Simulation summary

ordered Rb$_{0.5}$Li$_{0.5}$TaO$_{3}$ [Pmm2, orthorhombic], uniaxial strain ε = -1% along [100] | GGA-PBEsol | maximum first-shell bond length around lithium 2.079 Å | mean lateral strain ε$_{lat}$ 0.248 %
Li$_{4}$TeO$_{5}$ [P$\bar{1}$, triclinic], (010) biaxial strain, ε = -4.5% | GGA-PBEsol (remark: doubtful: the result may have an error that comes from the set-up or the analysis) | maximum first-shell bond length around lithium 2.629 Å
ordered Na$_{0.5}$Li$_{0.5}$CuSe [P4mm, tetragonal], uniaxial strain ε = +3% along [001] | GGA-PBEsol (remark: doubtful) | maximum first-shell bond length around lithium 3.466 Å
LiNbO$_{3}$ [P2$_{1}$/c, monoclinic], uniaxial strain ε = -0.75% along [100] | GGA-PBEsol | maximum first-shell bond length around lithium 2.250 Å | mean lateral strain ε$_{lat}$ 0.177 %
Li$_{3}$Co$_{2}$NiO$_{6}$ [C2/m, monoclinic], (001) biaxial strain, ε = +1.6% | GGA-PBEsol | maximum first-shell bond length around lithium 2.292 Å | out-of-plane strain normal to (001) -1.266 %
LiCaSb [P4/nmm, tetragonal], (001) biaxial strain, ε = +3% | GGA-PBEsol (remark: doubtful) | maximum first-shell bond length around lithium 3.263 Å
ordered Na$_{1.5}$Li$_{0.5}$ZnS$_{2}$ [Imm2, orthorhombic], uniaxial strain ε = +1.6% along [100] | r²SCAN | maximum first-shell bond length around lithium 2.348 Å
Li2MnCl4 [Fmmm], +1.5% biaxial strain in the (001) plane | GGA-PBE | maximum first-shell bond length around lithium 2.612 Å | out-of-plane strain normal to (001) -1.380 %
LiAgGeS$_{3}$ [P2$_{1}$, monoclinic], (001) biaxial strain, ε = +2% | GGA-PBE | maximum first-shell bond length around lithium 2.553 Å | out-of-plane strain normal to (001) -1.778 %
monoclinic LiYO2 [P21/c], -2.4% biaxial strain in the (001) plane | GGA-PBE | maximum first-shell bond length around lithium 1.950 Å | out-of-plane strain normal to (001) 2.238 %
LiGaO2 [Pna21], -1% biaxial strain in the (010) plane | GGA-PBE | maximum first-shell bond length around lithium 2.001 Å | out-of-plane strain normal to (010) 0.874 %
ordered LiGa$_{0.5}$Al$_{0.5}$O$_{2}$ [C2/m, monoclinic], (010) biaxial strain, ε = +3% | GGA-PBEsol | maximum first-shell bond length around lithium 2.268 Å | out-of-plane strain normal to (010) -0.937 %
Li$_{2}$HOCl [Pnma, orthorhombic], (001) biaxial strain, ε = +2.4% | GGA-PBEsol | maximum first-shell bond length around lithium 1.947 Å | out-of-plane strain normal to (001) -2.760 %
Li$_{2}$AgCl$_{3}$ [Immm, orthorhombic] | GGA-PBEsol | maximum first-shell bond length around lithium 2.623 Å
Li2FeO3 [C2/m], +2% biaxial strain in the (001) plane | GGA-PBEsol | maximum first-shell bond length around lithium 2.178 Å | out-of-plane strain normal to (001) -0.966 %
Li3AlAs2Mo2O14 [P-1], +2.4% uniaxial strain along [001] | GGA-PBE | maximum first-shell bond length around lithium 2.451 Å | mean lateral strain ε$_{lat}$ -0.463 %
LiC [Immm, orthorhombic], uniaxial strain ε = -1.5% along [001] | GGA-PBE | maximum first-shell bond length around lithium 2.535 Å | mean lateral strain ε$_{lat}$ 0.221 %
Li2MnF4 [Cmmm], -2% biaxial strain in the (001) plane | GGA-PBEsol | maximum first-shell bond length around lithium 1.909 Å | out-of-plane strain normal to (001) 1.905 %
beta-LiVAsO5 | GGA-PBE | maximum first-shell bond length around lithium 2.261 Å
Li4AgF5 [C2/m], +1.5% biaxial strain in the (001) plane | GGA-PBEsol | maximum first-shell bond length around lithium 2.078 Å | out-of-plane strain normal to (001) -1.590 %
Li$_{2}$TeO$_{3}$ [C2/c, monoclinic], (001) biaxial strain, ε = -2.4% | PBE+D3(BJ) | maximum first-shell bond length around lithium 1.979 Å | out-of-plane strain normal to (001) 1.726 %
LiZn2O3 [C2/c], -1.6% uniaxial strain along [010] | r²SCAN | maximum first-shell bond length around lithium 2.179 Å
AgLiS [Cmcm], +1% biaxial strain in the (010) plane | DFT-LDA | maximum first-shell bond length around lithium 2.406 Å | out-of-plane strain normal to (010) -0.729 %
LiHfZr$_{2}$ [Pmm2, orthorhombic], uniaxial strain ε = +0.75% along [001] | GGA-PBEsol | maximum first-shell bond length around lithium 3.232 Å | mean lateral strain ε$_{lat}$ -0.243 %
AgLiH$_{2}$O$_{2}$ [Pm, monoclinic], at a pressure of 16 GPa | GGA-PBEsol | maximum first-shell bond length around lithium 1.902 Å | volume change -22.28 %
NaLiMn2S4 [Pm], -1.5% biaxial strain in the (001) plane | GGA-PBE | maximum first-shell bond length around lithium 2.336 Å | out-of-plane strain normal to (001) 1.553 %
wurtz-stannite Li$_{2}$CdSnS$_{4}$, (001) biaxial strain, ε = +1.2% | GGA-PBEsol | maximum first-shell bond length around lithium 2.461 Å | out-of-plane strain normal to (001) -0.879 %
LiCoF$_{4}$ [P2$_{1}$/c, monoclinic], uniaxial strain ε = +2% along [100] | GGA-PBE (remark: not the ground state) | maximum first-shell bond length around lithium 2.107 Å | mean lateral strain ε$_{lat}$ -0.554 %
ordered Na$_{0.5}$Li$_{0.5}$MgF$_{3}$ [Amm2, orthorhombic] | r²SCAN | maximum first-shell bond length around lithium 1.970 Å
LiSb$_{3}$O$_{8}$ [P2$_{1}$/c, monoclinic], at a pressure of 9 GPa | GGA-PBEsol | maximum first-shell bond length around lithium 2.058 Å | volume change -5.476 %
Li2BiAsF12 [P-1], -1% uniaxial strain along [001] | GGA-PBE | maximum first-shell bond length around lithium 2.140 Å | mean lateral strain ε$_{lat}$ 0.109 %
Li$_{3}$Te$_{4}$TaO$_{12}$ [P1, triclinic], (001) biaxial strain, ε = -0.75% | GGA-PBE | maximum first-shell bond length around lithium 2.067 Å | out-of-plane strain normal to (001) 0.487 %